DFT results

N-for-O substitution near the interface of a-SiO₂ capping a-InGaZnO₄ (model 2), 3.5 angstroms inside the InGaZnO₄ (amorphous) from interface 2 by HISS (remark: one site in one model; the same calculation in HSE06 missed its lab check) -> (0/-1) charge transition level above the VBM of amorphous InGaZnO₄ 2.24 eV
rutile TiO₂ (P4₂/mnm), substitutional Mo impurity at the Ti site (Mo(Ti)), charge 0, spin 1, about C2h symmetry, nucleus: Ti with 6 O at 1.93 to 2.00 Å, 3.59 Å from the atom with the most spin, mean of 2 alike by HSE06 hybrid DFT (remark: hardly checked against measurements for such a metal) -> principal titanium-47 hyperfine parameter closest to zero -1.56 MHz, ⁴⁷Ti hyperfine matrix eigenvalue with the second-largest absolute value -1.64 MHz, ⁴⁷Ti hyperfine matrix eigenvalue with the largest absolute value -2.51 MHz, core-polarization contribution to the ⁴⁷Ti isotropic hyperfine coupling 0.52 MHz